We ran PET-OMat-S (machine-learned potential) on a (100) slab of YNiCuSi2 [I-4m2] (9.8 Å film) and found that its surface energy γ is 1.65 J m-2.
We ran PET-MAD-S 1.6 (machine-learned potential) on neutral V_Pb (next to 3 S) in Pb5ZnS5Te [P1] (24-atom cell, from the pure elements) and found that its ΔEf is 2.33 eV.
When neutral Mn_i in Zr6MnSi2 [P31m] (27-atom cell, from the pure elements) is calculated with DFT-HSE06 (remark: doubtful: it includes the strain energy of another functional's geometry), the ΔEf is 2.12 eV.
When Sn2GeSi [P-3m1] is calculated with HSE12s, the density of states within about 0.4 eV of the Fermi energy is 0.172 states/eV per atom.
When a (100) slab of Pb2SeTe [I41/amd] (6.3 Å film) is calculated with DFT-HSE06, the IP is 4.74 eV.
When neutral V_Hg in Cd2HgZnS4 [I-4] (32-atom cell) is calculated with DFT-PBEsol (remark: doubtful), the total magnetization of the cell is 0.324 μ_B and the largest single-site spin moment (m_max) is 0.030 μ_B.
When TiCu5In2 [P4/mmm] is calculated with DFT-PBEsol, the density of states within about 0.4 eV of the Fermi energy is 0.428 states/eV per atom.
We ran DFT-PBEsol on a (110) slab of ZrRhAs [F-43m] (10.7 Å film) and found that its E_vac − EF is 3.93 eV.
We ran HISS on pseudolyonsite (copper(II) orthovanadate) (remark: not the ground state) and found that its calculated energy gap between occupied and unoccupied states is 3.570 eV and its largest single-site spin moment (m_max) is 0.796 μ_B.
When Cd_Al in CrFeCo4Al2 [R-3m] (25% Cd) is calculated with DFT-PBEsol (remark: doubtful), the density of states within about 0.4 eV of the Fermi energy is 0.786 states/eV per atom, the spin polarisation near the Fermi level is 49.49 %, the total magnetization of the cell is 15.19 μ_B and the largest single-site spin moment (m_max) is 2.683 μ_B.
When neutral V_Ta in TaW4 [I4/m] (25-atom cell) is calculated with DFT-r2SCAN, the avg. 1NN radial relaxation around the defect (+ outward, − inward) is -0.040 Å and the displacement d_max of the most displaced host atom is 0.041 Å.
When B2 PdIn is calculated with v2-sregTM, the density of states within about 0.4 eV of the Fermi energy is 0.337 states/eV per atom.
When MgScPt [P-62m] is calculated with optB88-vdW, the density of states within about 0.2 eV of the Fermi energy is 0.809 states/eV per atom.
When neutral Si_Fe (14-fold site) in Fe12B5Si [Immm] (36-atom cell) is calculated with DFT-r2SCAN (remark: doubtful: the cells may differ in a second way, such as a distortion that only some of them made, so their differences needn't come from the stated change), the avg. 1NN radial relaxation around the defect (+ outward, − inward) is 0.016 Å and the displacement d_max of the most displaced host atom is 0.299 Å.
We ran DFT-HSE06 on Y2Sc2CSb2 [I4/mmm] (remark: doubtful: it includes the strain energy of another functional's geometry) and found that its formation enthalpy is -1.11 eV per atom.
When a (101) slab of PrFe2Si2 [I4/mmm] (3.6 Å film) is calculated with DFT-r2SCAN, the surface energy γ is 1.93 J m-2.
We ran DFT-HSE06 on neutral V_Rh in SrRh4Si3 [P4/mmm] (32-atom cell, from the pure elements) (remark: doubtful: it includes the strain energy of another functional's geometry) and found that its ΔEf is 3.07 eV.
When Ti6CuTe2 [P-62m] is calculated with PBEsol+DMFT, the largest long-lived d-shell local moment in the paramagnetic state is 0.162 μ_B, the largest instantaneous d-electron local moment is 1.685 μ_B and the quasiparticle mass enhancement is 1.242.
We ran DFT-r2SCAN on Sc4BiSe3 [I4/mmm] and found that its V/N is 22.3 Å³ per atom.
When Zn_Au in Ba2Au [I41/amd] (1 in 8) is calculated with PET-OMat-S (machine-learned potential), the ΔE_sub is 1.44 eV.
We ran DFT-PBEsol on Mn_Cu in delafossite copper indium oxide (1 in 7) (remark: doubtful: the moment doesn't fit the electron count, so bands are partly filled on this k-mesh) and found that its total magnetization of the cell is 4.775 μ_B and its largest single-site spin moment (m_max) is 4.094 μ_B.
When a (010) slab of Cd3Zn2SeTe4 [Imm2] (6.6 Å film) is calculated with MACE-MPA-0 (machine-learned potential), the surface energy γ is 0.21 J m-2.
We ran ωB97X on Pb_Fe in ferric arsenate [Pmn21] (1 in 4) (remark: not the ground state) and found that its calculated largest Eg near the Fermi energy is 4.667 eV, its calculated energy gap between occupied and unoccupied states is 4.667 eV, its total magnetization of the cell is 14 μ_B and its largest single-site spin moment (m_max) is 4.239 μ_B.
We ran WC on neutral Y_Pt (12-fold site) in YPt3P [I4mm] (25-atom cell, from the pure elements) (remark: doubtful: it includes the strain energy of another functional's geometry) and found that its ΔEf is -0.15 eV.